First-principles data

Ba2CuO2F2 (I4/mmm, #139) / r2SCAN / DOS within ~0.2 eV of EF: 0.105 states/eV per atom
Sn3Si4C3 (R3m, #160) / r2SCAN+SOC / DOS within ~0.2 eV of EF: 0.164 states/eV per atom
YGdAl4 (F-43m, #216) / HSE06 / DOS within ~0.2 eV of EF: 0.413 states/eV per atom / spin polarization around the Fermi energy: -36.13 % / maximum local spin moment: 7.383 μ_B
BaCu4As2 (Cmmm, #65), under 5 GPa / OFR2 / DOS within ~0.2 eV of EF: 0.383 states/eV per atom
Nb4InZnC2 (P-6m2, #187) / SCAN / DOS within ~0.2 eV of EF: 0.384 states/eV per atom
Pt2Pd2Zn (Immm, #71) / HSE12 / DOS within ~0.2 eV of EF: 0.437 states/eV per atom
MgRh2NiC (P4/mmm, #123), biaxially strained by -0.8% in the (110) plane / r2SCAN / DOS within ~0.2 eV of EF: 0.241 states/eV per atom / energy relative to the unstrained structure: 1.756 meV atom⁻¹ / direction-averaged in-plane stress σip (positive for tension): -2.899 GPa
TaS2 (R-3m, #166) / r2SCAN+rVV10 / DOS within ~0.2 eV of EF: 0.505 states/eV per atom / average band velocity magnitude at EF: 5.306 10⁵ m/s
ordered PbSi0.25Ge0.75 (R3m, #160), same cell size and shape as Sn4SiGe3 / PBEsol / DOS within ~0.2 eV of EF: 0.279 states/eV per atom
TiNbSnC (P63mc), on the lattice of TiNbGaC / LDA / DOS within ~0.2 eV of EF: 0.460 states/eV per atom
ZrCoGa5 (P4/mmm, #123) / HSE03 / DOS within ~0.2 eV of EF: 0.320 states/eV per atom
Ta2Ru3Al (Cmmm) / r2SCAN / DOS within ~0.2 eV of EF: 0.621 states/eV per atom / direction-averaged Drude plasma frequency: 3.816 eV / direction-averaged ρλ: 13.88 10⁻¹⁶ Ω m²
Zr2Ag3 (P4/nmm, #129), biaxially strained by +2% in the (100) plane / r2SCAN / DOS within ~0.2 eV of EF: 0.563 states/eV per atom / direction-averaged in-plane stress σip (positive for tension): 1.552 GPa
InAl3N3Sb (Pm, #6), same cell size and shape as InAl3N3As / PBEsol / DOS within ~0.2 eV of EF: 0.163 states/eV per atom
Hf2RuCu (Fm-3m, #225), uniaxial strain ∥ [110]: -0.8% / HSE06 / DOS within ~0.2 eV of EF: 0.495 states/eV per atom / average band velocity magnitude at EF: 4.173 10⁵ m/s / energy relative to the unstrained structure: 0.640 meV atom⁻¹ / longitudinal stress in uniaxial tension (+) or compression (−): -1.352 GPa
Fe2Co (Cmmm, #65) / LDA / DOS within ~0.2 eV of EF: 0.818 states/eV per atom / spin polarization around the Fermi energy: -15.00 % / maximum local spin moment: 2.512 μ_B